DFT results

## B diffusion along the Σ3 (112)[1-10] symmetric tilt grain boundary in bcc W
r²SCAN results
remark: this method missed its lab check
interstitial boron energy relative to the most stable boron state there: 0.00 eV

## a-InGaZnO4, O atom (bonded to 2 In and 1 Ga; 3.63 Å from the defect) at an O vacancy holding one H (charge +1; as H on metal; the missing O was bonded to 2 In and 2 Zn; nearest metals Zn at 1.9 Å, In at 2.0 Å, In at 2.4 Å, Zn at 2.5 Å and Zn at 3.8 Å)
r²SCAN results
remark: not checked against measurements; a learned potential made the glass; without the cell's charged background, about 0.2 eV higher per unit of positive charge; with the core hole its sign may differ
O 1s XPS binding energy shift (initial-state approximation) referenced to the mean of all O sites in the defect-free film: 0.22 eV
change in the atom's initial-state O 1s binding energy on introducing the defect: 0.02 eV

## VSi2 [P6222], off-center H on Si's site
r²SCAN results
remark: not checked against measurements
E_f − E_f,min for H sites, V-rich limit bounded by zero native defect formation energy: 0.53 eV
E_f − E_f,min for H sites, Si-rich limit bounded by zero native defect formation energy: 2.75 eV
E_f − E_f,min for H sites at mid-range chemical potentials: 1.41 eV

## α-calcium difluoride, migration of the sodium interstitial, path: the lowest for long-range travel, charge +1
r²SCAN results
remark: not checked against measurements
lowest eigenvalue of the saddle-point elastic dipole tensor relative to the orientation-averaged ground state (positive for lattice expansion): 2.6 eV
intermediate principal value of the saddle-point elastic dipole tensor relative to the orientation-averaged ground state (positive = expansive): 3.9 eV
largest principal value of the saddle-point elastic dipole tensor relative to the orientationally averaged ground-state dipole tensor (positive for lattice expansion): 9.5 eV

## first intermediate in the aqueous cleavage of the Ge-O bond of GeCl3-OGeH3 (a cluster model of GeO2) by F⁻, 3 further explicit waters, etchant at 1 mol/L, associative path; at this point: adduct
ωB97M-V/SMD//B3LYP-D4 results
Wiberg bond index (WBI) for the Ge-O bond to the departing group: 0.72
IAO charge on the central Ge atom: 1.31 e
IAO atomic charge on the departing O atom: -0.89 e
new-bond Ge–F Wiberg index: 0.48

## otherwise H-terminated Si(001)-2×1, band of the Si-Cl stretch of Cl bonded to Si (mixed with the motion of the slab's own bonds; one mode per cell) at the reacting site before the step Cl* + H* → HCl(g) (with one atom from each of two neighbouring top atoms that aren't dimerised (SiH-Cl and SiH-H); each site atom also has an outer H), 2.4 nm² cell
r2SCAN+rVV10 results
remark: not checked against measurements; this method's intensities are noisy on Si and Ge, and weak ones by twofold or more
infrared intensity I⊥ (per cell, field perpendicular to the surface plane): 24 km/mol

## 4H-carborundum [P63mc], vacancy-aluminum pair (V_C–Al_Si), 4H polytype, charge -2, spin 1/2, on the hexagonal site of Si and the quasi-cubic site of C, about Cs symmetry, nucleus: C with 4 Si at 1.85 to 1.91 Å, 3.73 Å from the atom with the most spin, mean of 2 alike
PBEsol on HSE06 geometries results
A_iso(¹³C): 2.09 MHz
dipolar ¹³C hyperfine coupling constant T (A∥ = a_iso + 2T): 1.13 MHz
atomic spin population (Voronoi partitioning): 0.010 electrons

## CH2CC(ads) → CHCC(ads) + H(ads) on CoAl(110) with mixed Al/Co termination
r2SCAN+rVV10//rev-vdW-DF2 results
remark: the same calculation in rev-vdW-DF2 missed its lab check; the slab's lower magnetic state isn't used
ETS − EIS, with the adsorbed reactant as initial state: 0.77 eV

## [In(C3H4N2)(H2O)5]³⁺(aq) + C3H4N2(aq) ⇌ [In(C3H4N2)2(H2O)4]³⁺(aq) + H2O, ligand, in any protonation state: pyrazole
ωB97M-V/SMD//B3LYP-D4 with no outer waters results
remark: this method missed its lab check; the method's mean absolute error on like measurements is 8.1 log units; a structure keeps a stray imaginary mode
log K for binding at 25 °C: 3.1
standard Gibbs free energy of reaction at 25 °C: -17.4 kJ/mol

## the gas-phase reaction IrCp(CO)(py) → IrCp(py) + CO, py: pyridine
a collision-limit estimate on ωB97M(2)//PBE0-D3(BJ) results
remark: not checked against measurements
log10(k∞,max/s⁻¹) at 200 °C: 5.5
log10(k∞,max/s⁻¹) at 300 °C: 7.5
log10(k∞,max/s⁻¹) at 400 °C: 8.9

## β-Si3N4(0001) slab first terminated by 6.0 F and 6.0 NH per nm², now with 3 additional F in place of each of 4.0 N per nm², 1.50 nm² cell
rev-vdW-DF2//r2SCAN+rVV10 results
remark: a rebuilt layer, which a real surface needn't reach
ΔV_vac relative to the unmodified surface, referenced to the bulk-like potential in the slab interior: 1.20 eV

## aqueous cleavage of the Sn-O bond of Sn(OH)3-OGa(OH)2(H2O) (a cluster model of an oxide of In, Ga, Zn or Sn, such as IGZO or ITO) by H2O2 (keeping its O-O bond), 3 further explicit waters, etchant at 1 mol/L, an alternative to the lowest path found, a path on which the metal first binds the new group
ωB97M-V/SMD//B3LYP-D4 results
remark: this method missed its lab check; the metal has fewer neighbors than in many solids, so may react far more easily than its film; the metal may hold too few waters; ωB97M-V's barriers on metals are below measured ones; forms with a further bridge, which can be much lower, were left out
Gibbs free energy of activation ΔG‡ at 25 °C for the greatest climb from the reactants or any previously reached minimum: 58.4 kJ/mol

## gas-phase reaction Mo(NtBu)2(OiPr)2 → Mo(NtBu)2(OH)(OiPr) + propene
ωB97M-V//PBE0-D3(BJ) results
remark: not checked against measurements
ΔH_rxn at 298 K: 71.7 kJ/mol
reaction Gibbs free energy at 298 K and 1 bar: 14 kJ/mol
reaction Gibbs free energy at 500 K and 1 bar: -27 kJ/mol
reaction Gibbs free energy at 700 K and 1 bar: -69 kJ/mol

## amorphous indium gallium zinc oxide with an atomic ratio of In:Ga:Zn = 2:1:2, O atom (neighbours Ga at 1.91 Å (which has 5 O), Zn at 1.94 Å (4 O), In at 2.07 Å (6 O)), defect-free, quenched sample 1, 1 eV broadening, energy scale calibrated to ZnO's measured peak
LAK with a full core hole on r2SCAN geometries results
remark: such values missed their lab check; a learned potential made the glass
O K-edge absorption onset at a cross section of 0.25 Mb: 531.71 eV
O K-edge XAS intensity-weighted average energy (IWAE, 528–548 eV): 538.72 eV
E_peak (O K-edge XAS, peak 1 of 3): 533.7 eV
energy of the 2nd of 3 maxima in the oxygen K-edge X-ray absorption spectrum: 537.3 eV
photon energy at the 3rd of 3 O K-edge absorption maxima: 543.5 eV

## AlClI(ads) → AlI(ads) + Cl(ads) on Al3Sc(111) with mixed Al/Sc termination
optB88-vdW//rev-vdW-DF2 results
remark: the same calculation in rev-vdW-DF2 missed its lab check
ETS − EIS, with the adsorbed reactant as initial state: 0.21 eV

## amorphous In-Ga-Zn oxide (In:Ga:Zn = 1:1:4), O atom (bonded to 4 Zn; 2.82 Å from the defect) at interstitial H (charge -1; as H on metal; nearest metals Zn at 1.6 Å, Zn at 1.9 Å, Zn at 2.6 Å, Zn at 2.8 Å and Zn at 2.9 Å)
HSE06 on r2SCAN geometries results
remark: such values missed their lab check; a learned potential made the glass; usually not the lowest form at this charge; includes a lasting rearrangement of the glass
¹⁷O quadrupole coupling C_Q (eQV_zz/h): -1.89 MHz

## amorphous SiO2 with 4.1 OH per nm², reaction O-H* + AlMe2(OiPr) → O-AlMe2* + iPrOH (AlMe2(OiPr) = isopropoxodimethylaluminium) at a full inhibitor layer of acetic acid (bound by AcOH + OH* → C2H3O2* + H2O; 3.4 per nm²), less one molecule per cell,, 1.45 nm² cell
rev-vdW-DF2//r2SCAN+rVV10 results
remark: not checked against measurements; one patch of a glass that a learned potential made; the slab has a lower form
transition-state energy referenced to the reactants at infinite separation: -0.86 eV
Ea from the adsorbed state: 0.39 eV
energy change of reaction from isolated reactants to adsorbed products: -1.71 eV
overall reaction energy, separated reactants to separated products: -0.72 eV

## Hf2In5 [P4/mbm], r2SCAN structure
r2SCAN+SOC + Boltzmann transport with a constant relaxation time results
remark: the same calculation in r2SCAN missed its lab check on Hall coefficients for a constant mean free path; so anisotropic that a polycrystal's value can lie far from the mean
ordinary RH at 295 K (H ∥ a, low-field limit, negative if electron-like): 6.20 ×10⁻¹⁰ m³/C
low-field ordinary Hall coeff. (295 K, B ∥ c, n-type negative): 4.91 ×10⁻¹⁰ m³/C
295 K ordinary Hall coeff. (low field, avg. over directions, − for electrons, + for holes): 5.77 ×10⁻¹⁰ m³/C

## MgGa2 [Pbam], r2SCAN structure, axes c < a < b
PBEsol + Boltzmann transport with a constant mean free path results
remark: the same calculation in r2SCAN missed its lab check; so anisotropic that a polycrystal's value can lie far from the mean
ordinary RH at 295 K (H ∥ a, low-field limit, negative if electron-like): 1.37 ×10⁻¹⁰ m³/C
ordinary Hall coefficient for B ∥ b and ωcτ ≪ 1 at 295 K (RH < 0 for electrons): -1.21 ×10⁻¹⁰ m³/C
low-field ordinary Hall coeff. (295 K, B ∥ c, n-type negative): 8.21 ×10⁻¹⁰ m³/C
295 K ordinary Hall coeff. (low field, avg. over directions, − for electrons, + for holes): 2.79 ×10⁻¹⁰ m³/C

## isolated slab with 5 metal-atom layers built from bulk P42/nmc Hf0.5Zr0.5O2 in the (100) orientation, indexed on a 3.6 × 3.6 × 5.2 Å cell, Hf and Zr in alternate planes, bare
HSE06 on r2SCAN+rVV10 geometries results
remark: not checked against measurements; the k-mesh can miss a band edge
energy from the valence band maximum to the vacuum level (average of both surfaces): 6.11 eV
χ (mean of both faces): 1.49 eV
calculated VBM–CBM gap (counting any surface states): 4.6 eV

## reaction TiCpCl3* + SiH3* → TiCpCl2* + SiH3Cl* on Si-terminated TiSi(210) (axes b < c < a)
rev-vdW-DF2 results
remark: this method puts whole depositions too far uphill
ΔrE for separately adsorbed species: -0.30 eV

## Si0.5Ge0.5(100)-(2×1), with one H on each dimer atom, then modified (H replaced by Cl: 6.5 per nm²), recoil ejection of Cl from the surface, kick along the outward normal to the Cl atom, which has 1 Cl-Ge bond to the surface and is outermost, 1.22 nm² cell at 0 K
r2SCAN molecular dynamics results
remark: not checked against measurements; from the kinematics of one elastic head-on hit from behind, so not a sputtering threshold
min. He ion impact energy for threshold recoil: 10.8 eV
min. Ne ion impact energy for threshold recoil: 4.26 eV
min. Ar ion impact energy for threshold recoil: 3.95 eV
min. Kr ion impact energy for threshold recoil: 4.71 eV
min. Xe ion impact energy for threshold recoil: 5.88 eV
electron energy at which the maximum energy transfer T_max equals the threshold recoil energy: 60.1 keV

## OsO4 adsorbate on a hydroxylated α-Al2O3(0001) surface with a bridging OH coverage of 15.3 per nm², coverage 0.73 per nm², intact
RPBE-D3//r2SCAN+rVV10 results
remark: not checked against measurements
adsorption energy, defined as E(adsorbate/surface) − E(surface) − E(free adsorbate): -0.65 eV

## reaction Ru(dmbd)* → Ru* + dmbd* on Ru(10-15), dmbd: 2,3-dimethylbutadiene
harmonic transition-state theory on RPBE//rev-vdW-DF2 results
log10 kf(200 °C) in s⁻¹: 8.7
log10 kf(300 °C) in s⁻¹: 9.4
log10 kf(400 °C) in s⁻¹: 9.9
log10 kb (s⁻¹ per site, unit coverages) at 300 °C: 6.8